{"formula": "HgGa2Se2", "sg": "P6_3/mmc", "case": "(0001) face", "xc": "r²SCAN+rVV10", "VBM depth below vacuum [eV]": 5.7}
{"formula": "BeCN2", "sg": "Cmc2_1", "case": "(110) face", "xc": "DFT-r2SCAN", "VBM depth below vacuum [eV]": 5.9}
{"formula": "Zn2Te3O8", "sg": "C2/c", "case": "(111) surface", "xc": "DFT-r2SCAN", "VBM depth below vacuum [eV]": 6.5}
{"formula": "Ag2CdGeS4", "sg": "Pmn21", "case": "(010) surface", "xc": "DFT-r2SCAN", "VBM depth below vacuum [eV]": 5.7}
{"formula": "CuAu2TaTe4", "sg": "P-42m", "case": "(100) face", "xc": "DFT-r2SCAN", "VBM depth below vacuum [eV]": 4.7}
{"formula": "InGeTe2", "sg": "P2_1/c", "case": "(110) face", "xc": "r²SCAN+rVV10", "VBM depth below vacuum [eV]": 4.4}
{"formula": "Cu4TiS4", "sg": "I-42m", "case": "(001) face", "xc": "DFT-r2SCAN", "VBM depth below vacuum [eV]": 5.8}
{"formula": "LaOSe", "sg": "Cmce", "case": "(100) face", "xc": "DFT-r2SCAN", "VBM depth below vacuum [eV]": 5.0}
{"formula": "Cs2KSbF6", "sg": "I4/m", "case": "(100) surface", "xc": "r²SCAN+rVV10", "VBM depth below vacuum [eV]": 5.9}
{"formula": "WTeSe", "sg": "P-3m1", "case": "(0001) face", "xc": "r²SCAN+rVV10", "VBM depth below vacuum [eV]": 5.5}
{"formula": "La3RuN4S", "sg": "Pnma", "case": "(011) surface", "xc": "DFT-r2SCAN", "VBM depth below vacuum [eV]": 3.2}
{"formula": "In2AlF9", "sg": "P321", "case": "(10-13) face", "xc": "DFT-r2SCAN", "VBM depth below vacuum [eV]": 8.8}
{"formula": "Rb2TeS2", "sg": "Cmc2_1", "case": "(110) face", "xc": "r²SCAN+rVV10", "VBM depth below vacuum [eV]": 3.9}
{"formula": "CuNOF4", "sg": "I4cm", "case": "(100) face", "xc": "r²SCAN+U+rVV10", "VBM depth below vacuum [eV]": 8.8}
{"formula": "delafossite copper indium oxide", "case": "(01-12) face", "xc": "r²SCAN+rVV10", "VBM depth below vacuum [eV]": 4.9}
{"formula": "Sc3InO6", "sg": "Ibca", "case": "(111) face", "xc": "DFT-r2SCAN", "VBM depth below vacuum [eV]": 6.4}
{"formula": "YDS", "sg": "P4_12_12", "case": "(001) face", "xc": "DFT-r2SCAN", "VBM depth below vacuum [eV]": 5.8}
{"formula": "KAgZn2As2Se6", "sg": "I222", "case": "(011) surface", "xc": "DFT-r2SCAN", "VBM depth below vacuum [eV]": 5.1}
{"formula": "nickel chromate", "sg": "Cmcm", "case": "(011) face", "xc": "DFT-r2SCAN", "VBM depth below vacuum [eV]": 7.3}
{"formula": "calcite-type scandium borate", "sg": "R-3c", "case": "(10-14) face", "xc": "DFT-r2SCAN", "VBM depth below vacuum [eV]": 7.1}
{"formula": "MgZrN2", "sg": "I4_1/amd", "case": "(001) face", "xc": "DFT-r2SCAN", "VBM depth below vacuum [eV]": 4.1}
{"formula": "MgGa2S4", "sg": "R-3m", "case": "(0001) surface", "xc": "r²SCAN+rVV10", "VBM depth below vacuum [eV]": 5.8}
{"formula": "Ba4PtSb2", "sg": "I-42d", "case": "(100) face", "xc": "r²SCAN+rVV10", "VBM depth below vacuum [eV]": 3.2}
{"formula": "Ca2BiNbO6", "sg": "P2_1/c", "case": "(011) face", "xc": "DFT-r2SCAN", "VBM depth below vacuum [eV]": 3.7}
{"formula": "barium metasilicate", "sg": "C2/c", "case": "(10-1) face", "xc": "DFT-r2SCAN", "VBM depth below vacuum [eV]": 6.0}
{"formula": "bixbyite aluminium oxide", "case": "(111) face", "xc": "DFT-r2SCAN", "VBM depth below vacuum [eV]": 7.1}
{"formula": "PbMg2O4", "sg": "Pbam", "case": "(010) face", "xc": "DFT-r2SCAN", "VBM depth below vacuum [eV]": 6.8}
{"formula": "Tl2LuSc5Te10", "sg": "C2/m", "case": "(100) surface", "xc": "DFT-r2SCAN", "VBM depth below vacuum [eV]": 5.0}
{"formula": "zinc diselenite", "sg": "Pbcn", "case": "(001) face", "xc": "r²SCAN+rVV10", "VBM depth below vacuum [eV]": 6.3}
{"formula": "Sc10O6Se9", "sg": "P-1", "case": "(233) surface", "xc": "r²SCAN+rVV10", "VBM depth below vacuum [eV]": 4.8}
{"formula": "Y2CS", "sg": "R-3m", "case": "(10-14) surface", "xc": "DFT-r2SCAN", "VBM depth below vacuum [eV]": 3.7}
{"formula": "tungsten diselenide", "sg": "P6_3/mmc", "case": "(0001) face", "xc": "r²SCAN+rVV10", "VBM depth below vacuum [eV]": 5.2, "experiment": "ionisation energy 5.3 eV ((0001) face, photoemission)"}